{"formula": "tantalum niobium nitride (Ta2NbN3)", "sg": "#155", "case": "-0.8% equibiaxial strain in (10-10)", "xc": "DFT (r2SCAN)", "remark": "without LO-TO splitting", "highest-frequency Γ mode without LO–TO splitting [cm⁻¹]": 600}